PBEsol gives orthorhombic C$_{3}$Si (Imm2) (ε_[100] = +1%, uniaxial) an electron band mass of 0.41 m_e.

PBE predicts that rhombohedral Ca$_{2}$MgO$_{6}$Zn$_{3}$ (R3) (-2% isotropic strain within the (0001) plane) has an a of 5.891 Å, a lattice parameter c of 16.36 Å, a crystal density of 4.019 g/cm^3, a nearest-neighbor distance averaged over all atoms of 2.015 Å, a smallest first-neighbour distance of calcium of 2.170 Å and a longest Ca bond length in the first coordination shell of 2.516 Å.

MACE-MPA-0+D3(BJ) (machine-learned potential) predicts that 1T-hafnium diselenide (+3% biaxial strain in (0001), no Poisson relaxation) (remark: without LO-TO splitting) has a highest phonon wavenumber at q = 0 (without LO–TO splitting) of 196 cm^-1.

PBE predicts that rhombohedral ordered Sn$_{1.5}$Ge$_{1.5}$N$_{4}$ (R3) (+1.6% isotropic strain within the (0001) plane) has a calculated electronic band gap of 0.17 eV.

rev-vdW-DF2 gives rhombohedral ordered PbSe$_{0.25}$Te$_{0.75}$ (R$\bar{3}$m) (+3% strain along [11$\bar{2}$0], no Poisson relaxation) a total energy per atom referenced to zero strain of 6.502 meV atom⁻¹ and a longitudinal stress in uniaxial tension (+) or compression (−) of 1.965 GPa.

PBE gives orthorhombic Ge$_{2}$NiPt (Pmc2$_{1}$) (+3.6% isotropic strain within the (001) plane) a mean atomic volume of 15.8 Å³/atom.

WC gives ZrTiSiGe (Pmm2) (+3% uniaxial strain along [100]) a DOS near E$_{F}$ (about ±0.2 eV) of 0.543 states/eV per atom and an average electron speed at the Fermi level of 3.671 10⁵ m/s.

r2SCAN predicts that rhombohedral Sb$_{2}$V$_{3}$ (R$\bar{3}$m) has an a of 5.491 Å, a lattice parameter c of 20.45 Å, a crystal density of 7.394 g/cm^3 and a nearest-neighbor distance averaged over all atoms of 2.654 Å. Experimentally, it has a = 5.551, c = 20.35 Å (Fe3Sn2 type, X-ray diffraction) and a density of 7.27 g/cm³ (Fe3Sn2 type, X-ray density, X-ray diffraction).

PBE gives trigonal Ga$_{2}$InN$_{3}$ (P$\bar{3}$m1) (ε_[11$\bar{2}$0] = -1%, uniaxial) an a of 3.129 Å, a lattice parameter c of 7.700 Å, a crystal density of 7.594 g/cm^3, a nearest-neighbor distance averaged over all atoms of 2.171 Å, a smallest first-neighbour distance of indium of 2.305 Å and a longest In bond length in the first coordination shell of 2.306 Å.

PBEsol predicts that rhombohedral ClHLi$_{2}$ (R$\bar{3}$m) has an a of 3.325 Å, a lattice parameter c of 15.92 Å, a crystal density of 1.645 g/cm^3 and a nearest-neighbor distance averaged over all atoms of 2.289 Å.

PBEsol gives rhombohedral ordered AlP$_{0.4}$As$_{0.6}$ (R3m) a crystal density of 3.200 g/cm^3, a nearest-neighbor distance averaged over all atoms of 2.407 Å, an a of 3.955 Å, a lattice parameter c of 48.45 Å and an average distance from the Al site to its 4 nearest neighbors of 2.423 Å.

HSE06 gives a two-dimensional (2D) nanosheet of PtS$_{8}$Sn$_{2}$V (+1.6% in-plane biaxial strain) a largest atomic spin magnetic moment of 1.069 μ_B.